Computed values

[an estimate of Ce³⁺'s light (r2SCAN+U ΔSCF and a learned potential's force constants)] Rb4Sr2ZrNbO7N (P1): estimated Ce³⁺ Stokes shift = 0.45 eV, estimated PL linewidth of each Ce(III) doublet component at T = 300 K = 285 meV
[r2SCAN+U] MgTi2O4 (I4_1/a): net magnetization = 0.0 μB per atom